Computed values

monoclinic Cs$_3$NpO$_4$(OH)$_2$·3H$_2$O in C2/c, (11$\bar{1}$) surface plane, top layer H, then 2 Cs, CsO$_2$, O, OH, 2 H, O$_3$H, H, H and O$_2$H, from the bulk band edges; HSE06; electron affinity χ 2.01 eV
triclinic ordered Sb$_2$Se$_{2.25}$S$_{0.75}$ in P$\bar{1}$, (001) surface plane, top layer 2 Se, then 2 Sb and 2 Se, from the bulk band edges; HSE06; electron affinity χ 4.05 eV
trigonal barium zinc tantalum oxide in P$\bar{3}$m1, (10$\bar{1}$0) surface plane, top layer half a layer of BaZnO, then 2 O, from the bulk band edges; r²SCAN; electron affinity χ 1.30 eV
double perovskite Ca$_2$CrSbO$_6$, (001) surface plane, top layer Ca$_2$O$_2$, then 2 O, from the bulk band edges; HSE06; electron affinity χ 1.07 eV
orthorhombic calcium metaplumbate in Pnma, (001) surface plane, top layer 2 O, then O, from the bulk band edges; r²SCAN; electron affinity χ 4.99 eV
monoclinic Cu$_2$CdSnTe$_3$Se in Cm, (110) surface plane, top layer half a layer of Cd, then Te, from the bulk band edges; r2SCAN+rVV10; electron affinity χ 4.71 eV
tetragonal Ti$_2$Pt$_2$AlSb in I$\bar{4}$2d, (101) surface plane, top layer Pt, then TiSb, from the bulk band edges; r²SCAN; electron affinity χ 3.70 eV
monoclinic NaBr·2H$_2$O in P2$_1$/c, (010) surface plane, top layer H, then O, from the bulk band edges; r2SCAN+rVV10; electron affinity χ 1.85 eV
double perovskite Sr$_2$InIrO$_6$, (011) surface plane, top layer O, then Sr, from the bulk band edges; r²SCAN; electron affinity χ 4.31 eV
orthorhombic SrV$_3$O$_7$ in Pnma, (100) surface plane, top layer 2 O, then O, from the bulk band edges; HSE06; electron affinity χ 2.50 eV
Ba5Bi3 in P63/mcm, (10-11) surface, ending in Bi over half a plane of Ba and Ba, from the bulk band edges; r2SCAN+rVV10; electron affinity χ 3.01 eV
orthorhombic Sr$_2$CdAs$_2$ in Cmc2$_1$, (100) surface plane, top layer Sr$_2$CdAs$_2$, then Sr$_2$CdAs$_2$, from the bulk band edges; r2SCAN+rVV10; electron affinity χ 3.01 eV
monoclinic ordered Hg$_{0.5}$Cd$_{0.5}$Te in Cm, (30$\bar{1}$) surface plane, top layer HgCdTe$_2$, then HgCdTe$_2$, from the bulk band edges; HSE06; electron affinity χ 4.74 eV
Cu2CoB2O6 in P21/c, (10-2) surface, ending in O over O and Cu2CoBO2, from the bulk band edges; r2SCAN+U; electron affinity χ 4.52 eV
orthorhombic YCuO$_3$ in Pnma, (100) surface plane, top layer 2 O, then Y, from the bulk band edges; HSE06; electron affinity χ 5.30 eV
Cu2CdGeSe3S in Cm, (110) surface, ending in half a plane of Cd over Se, from the bulk band edges; r²SCAN; electron affinity χ 4.52 eV
SbAs3Te6 in P21/m, (001) surface, ending in Te over Te and As, from the bulk band edges; r2SCAN+rVV10; electron affinity χ 4.23 eV
orthorhombic TiSn$_7$O$_{16}$ in Immm, (110) surface plane, top layer 4 O, then 4 Sn, from the bulk band edges; HSE06; electron affinity χ 5.87 eV
Sc2V3O8 in P-1, (01-1) surface, ending in O over O and ScV, from the bulk band edges; r2SCAN+U; electron affinity χ 4.11 eV
alpha-SrSiO3 in C2/c, (110) surface, ending in half a plane of Sr over O, from the bulk band edges; r²SCAN; electron affinity χ 0.77 eV
galena (PbS) in Fm-3m, (111) surface, ending in half a plane of Pb over S, from the bulk band edges; r2SCAN+rVV10; electron affinity χ 3.28 eV; vs observed: PbS (Fm-3m): electron affinity = 4.6 eV (300 K)
monoclinic Ba$_2$ZnSbP in P2$_1$/m, (001) surface plane, top layer Ba, then Sb, from the bulk band edges; r2SCAN+rVV10; electron affinity χ 1.71 eV
Ag2MgGeTe4 in I-42m, (110) surface, ending in MgGeTe2 over Te, from the bulk band edges; r2SCAN+rVV10; electron affinity χ 4.84 eV
monoclinic cobalt diphosphide in P2$_1$/c, (010) surface plane, top layer P, then Co, from the bulk band edges; r²SCAN; electron affinity χ 5.07 eV
monoclinic MnSb$_2$S$_4$ in C2/m, (10$\bar{2}$) surface plane, top layer Sb, then S, S, S and S, from the bulk band edges; HSE06; electron affinity χ 3.18 eV
CaB2C2 in I4/mcm, (101) surface, ending in B over C, from the bulk band edges; HSE06; electron affinity χ 3.60 eV
Zn2MoO4(TeO3) in P21, (101) surface, ending in O over OTe, MoO, 2 O, ZnO2 and Zn, from the bulk band edges; r²SCAN; electron affinity χ 3.95 eV
orthorhombic SrBr$_2$·H$_2$O in Pnma, (101) surface plane, top layer H, then Br, O and H, from the bulk band edges; r²SCAN; electron affinity χ 1.09 eV
cubic Sn$_6$SiO$_8$ in F$\bar{4}$3m, (100) surface plane, top layer 2 O, then Sn, from the bulk band edges; HSE06; electron affinity χ 3.34 eV
cubic dicesium tin hexaiodide in Fm$\bar{3}$m, (111) surface plane, top layer CsI$_3$, then Sn, from the bulk band edges; r2SCAN+rVV10; electron affinity χ 5.55 eV
LaYV2O8 in I-4m2, (110) surface, ending in 2 O over LaV, from the bulk band edges; HSE06; electron affinity χ 3.69 eV
orthorhombic NH$_4$NaSO$_4$·2H$_2$O in P2$_1$2$_1$2$_1$, (001) surface plane, top layer Na, then O, from the bulk band edges; r2SCAN+rVV10; electron affinity χ 0.98 eV